Computed values

SrCaPdZn intermetallic (No. 160) | r2SCAN+rVV10 | interband part of Im ε(ω) at a photon energy of 0.5 eV 65 | interband part of Im ε(ω) at a photon energy of 0.75 eV 39 | interband part of Im ε(ω) at a photon energy of 1 eV 16 | interband part of Im ε(ω) at a photon energy of 1.25 eV 12 | interband part of Im ε(ω) at a photon energy of 1.5 eV 15 | interband part of Im ε(ω) at a photon energy of 2 eV 5.3
LaSc2Ga6 (P6/mmm) | r2SCAN | interband part of Im ε(ω) at a photon energy of 0.5 eV 18 | interband part of Im ε(ω) at a photon energy of 0.75 eV 13 | interband part of Im ε(ω) at a photon energy of 1 eV 13 | interband part of Im ε(ω) at a photon energy of 1.25 eV 17 | interband part of Im ε(ω) at a photon energy of 1.5 eV 22 | interband part of Im ε(ω) at a photon energy of 2 eV 20
calcium cobalt carbide CaCo₂C₂ (No. 139) | r2SCAN | interband part of Im ε(ω) at a photon energy of 3 eV 9.2 | interband part of Im ε(ω) at a photon energy of 5 eV 7.8
ScPd₄Cu intermetallic (No. 65) | r2SCAN | interband part of Im ε(ω) at a photon energy of 0.5 eV 52 | interband part of Im ε(ω) at a photon energy of 0.75 eV 41 | interband part of Im ε(ω) at a photon energy of 1 eV 29 | interband part of Im ε(ω) at a photon energy of 1.25 eV 25 | interband part of Im ε(ω) at a photon energy of 1.5 eV 25 | interband part of Im ε(ω) at a photon energy of 2 eV 23
Ni5AlTe2 (I4/mmm) | r2SCAN+rVV10 | interband part of Im ε(ω) at a photon energy of 3 eV 7.1 | interband part of Im ε(ω) at a photon energy of 5 eV 5.7
Y4SiTe2S (P2/m) | r2SCAN+rVV10 | interband part of Im ε(ω) at a photon energy of 3 eV 6.9 | interband part of Im ε(ω) at a photon energy of 5 eV 8.6
YIn2Ga (P4/mmm) | r2SCAN | interband part of Im ε(ω) at a photon energy of 3 eV 11 | interband part of Im ε(ω) at a photon energy of 5 eV 7.1
Sc₄RhZn₃ intermetallic (No. 47) | r2SCAN | interband part of Im ε(ω) at a photon energy of 0.5 eV 40 | interband part of Im ε(ω) at a photon energy of 0.75 eV 20 | interband part of Im ε(ω) at a photon energy of 1 eV 16 | interband part of Im ε(ω) at a photon energy of 1.25 eV 13 | interband part of Im ε(ω) at a photon energy of 1.5 eV 16 | interband part of Im ε(ω) at a photon energy of 2 eV 14
Zr₂Rh₃Pt₃ intermetallic (No. 47) | r2SCAN | interband part of Im ε(ω) at a photon energy of 3 eV 30 | interband part of Im ε(ω) at a photon energy of 5 eV 9.4
Nb2NiCu (P4/mmm) | r2SCAN | interband part of Im ε(ω) at a photon energy of 3 eV 19 | interband part of Im ε(ω) at a photon energy of 5 eV 11
Fe4Zn (Fmmm) | r2SCAN | interband part of Im ε(ω) at a photon energy of 3 eV 12 | interband part of Im ε(ω) at a photon energy of 5 eV 6.3
TaPt3 (Pmmn) | r2SCAN | interband part of Im ε(ω) at a photon energy of 0.5 eV 34 | interband part of Im ε(ω) at a photon energy of 0.75 eV 27 | interband part of Im ε(ω) at a photon energy of 1 eV 27 | interband part of Im ε(ω) at a photon energy of 1.25 eV 25 | interband part of Im ε(ω) at a photon energy of 1.5 eV 25 | interband part of Im ε(ω) at a photon energy of 2 eV 22
RhIr₂Cu intermetallic (No. 99) | r2SCAN | interband part of Im ε(ω) at a photon energy of 3 eV 15 | interband part of Im ε(ω) at a photon energy of 5 eV 5.6
LaAgGa3 (I4mm) | r2SCAN | interband part of Im ε(ω) at a photon energy of 3 eV 17 | interband part of Im ε(ω) at a photon energy of 5 eV 7.0
strontium gold silicide SrAu₄Si (No. 63) | r2SCAN | interband part of Im ε(ω) at a photon energy of 0.5 eV 79 | interband part of Im ε(ω) at a photon energy of 0.75 eV 66 | interband part of Im ε(ω) at a photon energy of 1 eV 50 | interband part of Im ε(ω) at a photon energy of 1.25 eV 43 | interband part of Im ε(ω) at a photon energy of 1.5 eV 30 | interband part of Im ε(ω) at a photon energy of 2 eV 14
HfCoNiPt intermetallic (No. 47) | r2SCAN | interband part of Im ε(ω) at a photon energy of 0.5 eV 19 | interband part of Im ε(ω) at a photon energy of 0.75 eV 20 | interband part of Im ε(ω) at a photon energy of 1 eV 21 | interband part of Im ε(ω) at a photon energy of 1.25 eV 23 | interband part of Im ε(ω) at a photon energy of 1.5 eV 25 | interband part of Im ε(ω) at a photon energy of 2 eV 37
inverse Heusler Fe₂RhSi | r2SCAN | interband part of Im ε(ω) at a photon energy of 3 eV 13 | interband part of Im ε(ω) at a photon energy of 5 eV 10
Rh3IrSn4 (Pm) | r2SCAN | interband part of Im ε(ω) at a photon energy of 3 eV 9.4 | interband part of Im ε(ω) at a photon energy of 5 eV 11
W₅Mo₄ intermetallic (No. 12) | r2SCAN | interband part of Im ε(ω) at a photon energy of 0.5 eV 26 | interband part of Im ε(ω) at a photon energy of 0.75 eV 25 | interband part of Im ε(ω) at a photon energy of 1 eV 22 | interband part of Im ε(ω) at a photon energy of 1.25 eV 18 | interband part of Im ε(ω) at a photon energy of 1.5 eV 20 | interband part of Im ε(ω) at a photon energy of 2 eV 29
Y5Bi4S (I4/m) | r2SCAN+rVV10 | interband part of Im ε(ω) at a photon energy of 0.5 eV 3.3 | interband part of Im ε(ω) at a photon energy of 0.75 eV 2.2 | interband part of Im ε(ω) at a photon energy of 1 eV 4.5 | interband part of Im ε(ω) at a photon energy of 1.25 eV 7.7 | interband part of Im ε(ω) at a photon energy of 1.5 eV 8.1 | interband part of Im ε(ω) at a photon energy of 2 eV 11
Zr₆InBi₂ intermetallic (No. 189) | r2SCAN | interband part of Im ε(ω) at a photon energy of 0.5 eV 39 | interband part of Im ε(ω) at a photon energy of 0.75 eV 34 | interband part of Im ε(ω) at a photon energy of 1 eV 33 | interband part of Im ε(ω) at a photon energy of 1.25 eV 33 | interband part of Im ε(ω) at a photon energy of 1.5 eV 32 | interband part of Im ε(ω) at a photon energy of 2 eV 17
Mn₄ZnC₂P (No. 187) | r2SCAN | interband part of Im ε(ω) at a photon energy of 3 eV 16 | interband part of Im ε(ω) at a photon energy of 5 eV 11
zirconium nickel silicide ZrNiSi (No. 62) | r2SCAN | interband part of Im ε(ω) at a photon energy of 0.5 eV 29 | interband part of Im ε(ω) at a photon energy of 0.75 eV 42 | interband part of Im ε(ω) at a photon energy of 1 eV 40 | interband part of Im ε(ω) at a photon energy of 1.25 eV 34 | interband part of Im ε(ω) at a photon energy of 1.5 eV 28 | interband part of Im ε(ω) at a photon energy of 2 eV 21
Bi₂SbTe₃ (No. 164) | r2SCAN+rVV10 | interband part of Im ε(ω) at a photon energy of 3 eV 16 | interband part of Im ε(ω) at a photon energy of 5 eV 2.5